First-principles data

0.25 ML O(hcp)/Ru(0001)-(2×2), surface Ru atom (bonded to 9 Ru, and to S of the adsorbate; 0.9 Å below the adsorbate-free surface's top heavy atom) beside reacted SF4 (split into F3S (on Ru) and F (on Ru)), adsorbate coverage of 0.99 per nm² by RPBE ΔSCF on r2SCAN+rVV10 geometries (remark: its lab check passed, but had no case like this; other products may be lower) → EB(Ru 3d5/2) (EF = 0, calibrated to one experimental line) 279.93 eV, Ru 3d5/2 BE shift from the substrate signal -0.06 eV